DFT results

Calculations on diamond-structure Ge (Fd-3m) in which Zn replaces 0.781% of the atoms (N_Zn = 3.4×10²⁰ cm⁻³) (periodic dopants in the neutral charge state, undoped r2SCAN lattice vectors, spin-orbit effects omitted, bottom of the conduction band taken at L) with DFT-r2SCAN (remark: not checked against measurements) yield a Fermi level below the valence band edge of 0.291 eV and a Fermi level below the conduction band edge of 0.653 eV. Calculations on the gas-phase Cp protonolysis CpRh(CH2=CHCH=CH2) + HCl → Rh(CH₂CHCHCH₂)Cl + CpH with PW6B95-D3(BJ)//ωB97X-D3(BJ) (remark: the same calculation in ωB97M-V missed its lab check on activation energies; part of the path wasn't followed, so the barrier may be higher) yield an activation enthalpy at 298 K (from separated reactants, singlet path) of 97.9 kJ/mol. Calculations on an O atom (bonded to 2 Si at 1.60 to 1.71 Å with an angle of 140°; 3.0 Å from the defect's centre; 1.8 Å into the amorphous SiO2 from the interface) at interstitial O (charge -1; spin moment 1 μB; 4.1 Å into the amorphous SiO2 from the interface) in a stack of SiO₂/Si(001) stack compressed biaxially by 1.5% with PBEsol ΔSCF on HSE06 geometries (remark: atoms' shifts narrowly missed their lab check; one small model of the interface; the mean of any spin-split line; includes a wider rearrangement of the stack; atoms move off their sites; a lower structure may be missing; not converged with the cell's size) yield a core-level O 1s binding-energy shift (relative to the same atom without the defect) of -1.65 eV. With RPBE on r²SCAN geometries, we obtain for vacancy-assisted Rh migration in NiSi₂ (nickel disilicide) (space group Fm-3m) (replacing nickel, with a nickel-site vacancy as its partner) (remark: the same calculation in r2SCAN missed its lab check; an upper bound) an activation energy of diffusion at a fixed vacancy concentration of 3.58 eV. Calculations on an Al–W defect pair (Al_Hf–W_Hf) in m-hafnium(IV) oxide (charge -1, spin 1, about C1 symmetry, nucleus: O with 1 W at 2.14 Å and 3 Hf at 2.15 to 2.26 Å, 2.14 Å from the atom with the most spin) with DFT-HSE06 yield a principal ¹⁷O hyperfine value (smallest in size) of 0.29 MHz, a principal ¹⁷O hyperfine value (middle in size) of -3.59 MHz, a principal ¹⁷O hyperfine value (largest in size) of 5.25 MHz and a core-polarization part of the isotropic ¹⁷O hyperfine coupling of 1.71 MHz. With r²SCAN+rVV10, we obtain for Pca2_1 Hf₀.₅Zr₀.₅O₂:Sr with 3.12% Sr on the cation sublattice and 1.56% compensating plus 1.56% uncompensated V_O on the O sublattice (zero external stress, random alloy modelled by one Zr₁₆Hf₁₅SrO₆₂ SQS) (remark: not checked against measurements) a lattice constant a of 5.243 Å, a lattice constant b of 5.052 Å and a lattice constant c of 5.090 Å. Calculations on substitutional Ge on the In site (Ge_In) in ZnInGaO₄ (IGZO) (space group R3m) (modeled as ordered, q = +1 defects at 1E20/cm³, 300 K, single-mode relaxation-time approximation, no phonon scattering by electrons or holes) with HSE06 (partly with r²SCAN force constants) + T-matrix and Boltzmann transport (remark: the same calculation in r2SCAN missed its lab check on dopants that give free carriers; the defect's scattering is probably a little low; the real, disordered material conducts heat much less well) yield a phonon mean free path (below which 50% of the heat is carried) of 170 nm. With HISS, we obtain for substitutional Na on the Ga site (Na_Ga) in beta-gallium sesquioxide (space group C2/m) (6-coordinate Ga site, mean Ga–O bond length 2.00 Å, spin-only moments 0 μB (charge 0) and 1 μB (charge -1)) (remark: a lower electronic state was found; one vibration describes it poorly; from an extrapolated curve; such values missed their lab check) a Huang Rhys factor (charge -1, from the geometry of charge 0) of 130. Calculations on an interstitial Ta atom (Taᵢ) in ordered AlSb₀.₇₅As₀.₂₅ (space group P-43m) (alloy with an ordered atomic arrangement) with DD-RSH-CAM (remark: a lower state may be missing; spin-orbit coupling matters here, and is left out; less sure for a partly filled d or f shell; this method missed its lab check) yield a transition level above valence band (+2/+1) of 0.84 eV, a transition level below conduction band (+2/+1) of 0.64 eV, a transition level above valence band (+1/0) of 1.21 eV and a transition level below conduction band (+1/0) of 0.27 eV. Calculations on the reaction ScCp3(g) + 3/2 [AlI3]2(g) + 6 H2(g) → Al3Sc(s) + 3 CpH(g) + 9 HI(g) with optB88-vdW//rev-vdW-DF2 (remark: this method missed its lab check, putting depositions too far uphill) yield an electronic reaction energy of 11.89 eV, a reaction free energy with each gas at 1 bar (200 °C) of 8.90 eV, a reaction free energy with each gas at 1 bar (300 °C) of 8.32 eV and a reaction free energy with each gas at 1 bar (400 °C) of 7.75 eV. Calculations on N substituting for O near the a-Al₂O₃/a-InGaZnO₄ interface (z = 1.8 Å into a-InGaZnO₄ (z = 0 at interface 2), bonding neighbors: 2 In, 2 Zn) with HISS (remark: one site in one model; includes a wider rearrangement of the stack; not converged with the cell's size; an unsure charge correction; the same calculation in HSE06 missed its lab check) yield an effective correlation energy U (charge +4) of 1.14 eV, an effective correlation energy U (charge +3) of 0.53 eV and an effective correlation energy U (charge +2) of -1.78 eV. Calculations on substitutional Sb on the Ga site (Sb_Ga) in cubic gallium monophosphide (charge -1, spin 1/2, about C3v symmetry, nucleus: Sb with 3 P at 2.59 Å, part of the defect and with the most spin) with DFT-HSE06 (remark: the isotropic part lacks core polarization) yield an isotropic ¹²¹Sb hyperfine coupling a of 2579 MHz and an axial ¹²¹Sb hyperfine coupling b (A∥ = a + 2b) of 260 MHz.